First-principles data

compound	space group	system	observed	method	remark	result
Tl2ZnSiTe4	I-42m, tetragonal	neutral vacancy on the Tl sublattice, 32-atom supercell	-	hybrid DFT (HSE06)	-	computed widest gap in the density of states around E_F 1.473 eV; computed gap between the highest occupied and lowest unoccupied levels 0.000 eV
InAl5As4Sb2	P3m1, trigonal	Hg substituting for Al (site 4 of 5), substitution level 1/20	-	revM11	doubtful	computed widest gap in the density of states around E_F 1.667 eV; cell spin magnetic moment 0.000 μB; largest atomic spin magnetic moment 0.000 μB
Cs2BaCd2Se4	C2/m, monoclinic	S substituting for Se (3-fold site), substitution level 1/12	-	DSH	-	computed widest gap in the density of states around E_F 3.110 eV; computed gap between the highest occupied and lowest unoccupied levels 3.110 eV
MgHgSi2P4	I-4, tetragonal	-	-	r2SCAN+D3(BJ)	-	computed widest gap in the density of states around E_F 1.792 eV; computed gap between the highest occupied and lowest unoccupied levels 1.792 eV
LiInSe2	I41/amd, tetragonal	-	LiInSe2 (Pna21): band gap = 2.86 eV	hybrid DFT (HSE06)	-	computed widest gap in the density of states around E_F 1.150 eV; computed gap between the highest occupied and lowest unoccupied levels 1.150 eV
Ag2InAsTe4	I-4, tetragonal	-	-	DSH	-	computed widest gap in the density of states around E_F 1.176 eV; computed gap between the highest occupied and lowest unoccupied levels 1.176 eV
HfTi2GeO8	Pm	neutral Hf-on-Ti antisite (site 1 of 2), 24-atom cell	-	GW (G0W0 from r2SCAN)	-	computed widest gap in the density of states around E_F 5.792 eV; computed gap between the highest occupied and lowest unoccupied levels 5.792 eV
CdZn2Te3	P3m1, trigonal	neutral vacancy on the Cd sublattice (site 1 of 2), 36-atom supercell	-	r2SCAN+rVV10	-	computed widest gap in the density of states around E_F 1.199 eV; computed gap between the highest occupied and lowest unoccupied levels 0.000 eV